First-principles data

1. BaSrY2Al2Ti2O12 (No. 8): a fit to the RPA's screening (on r²SCAN's bands) range-separation parameter μ 1.46 Å⁻¹
2. SO2Cl2 (No. 43), (511) surface plane: r²SCAN+rVV10 E_surf 0.12 J m⁻²
3. NbO2 (No. 12): DFT-r2SCAN heat of formation -2.75 eV/atom [measured: NbO2 (I41/a): formation enthalpy -796.2 kJ/mol, or -2.751 eV/atom (298 K)]
4. Ge3As2Te6 (No. 8): rev-vdW-DF2 heat of formation -0.06 eV/atom
5. CaO2 (Pa-3), (511) surface: DFT-r2SCAN (remark: may be polar) E_surf 0.94 J m⁻²
6. perovskite CaMnO3 (No. 62): DFT-r2SCAN maximum magnetic moment on an individual atom 2.41 μB, magnetization 0.00 T, energy change from FM to the most stable non-FM ordering -42 meV per magnetic atom [measured: ordered moment 2.7 μB (perovskite, for Mn, 97% of Mn as Mn4+)]
7. LuBi3O6 (R3): HSEsol heat of formation -1.75 eV/atom
8. La4TiNb3VO15 (No. 12): DFT-r2SCAN calculated energy band gap 0.00 eV